Calculated properties

Hf4CuS8 [F-43m]
functional: r²SCAN+rVV10
formation energy: -1.66 eV atom⁻¹

InTl2SbSe4 [R-3m]
functional: DFT-r2SCAN
formation energy: -0.52 eV atom⁻¹

HgMg2S3 [Fdd2]
functional: DFT-r2SCAN
formation energy: -1.16 eV atom⁻¹

Mo2TaS6 [Cmcm]
functional: DFT-r2SCAN
formation energy: -1.04 eV atom⁻¹

Sc2InGe2 [P4/mbm]
functional: DFT-r2SCAN
formation energy: -0.65 eV atom⁻¹

GaCoBe2Lu2O8 [P2_1/c]
functional: DFT-r2SCAN
formation energy: -2.82 eV atom⁻¹

Au3AgCs3 [Cmcm]
functional: r²SCAN+rVV10
formation energy: -0.24 eV atom⁻¹

Ta2Zn3Al14Si [R-3m]
functional: DFT-r2SCAN
formation energy: -0.04 eV atom⁻¹

NiRe3 [Pm-3m]
functional: DFT-PBEsol
formation energy: 0.01 eV atom⁻¹

CdBe2Te3 [Cmc21]
functional: r²SCAN+rVV10
formation energy: -0.46 eV atom⁻¹

Al2Sm4O9 [P2_1/c]
functional: DFT-r2SCAN
formation energy: -3.63 eV atom⁻¹

BaLa7Y7HfO24 [P1]
functional: DFT-r2SCAN
formation energy: -3.73 eV atom⁻¹

ZnGaAlO4 [Imma]
functional: DFT-r2SCAN
formation energy: -2.45 eV atom⁻¹

Mg2AlTaO6 [R3]
functional: DFT-HSE06
formation energy: -2.96 eV atom⁻¹

La2Si2N4S [P2_1]
functional: DFT-PBEsol
formation energy: -1.52 eV atom⁻¹

CdAu2SiTe4 [I-42m]
functional: HSE06+D3
formation energy: -0.10 eV atom⁻¹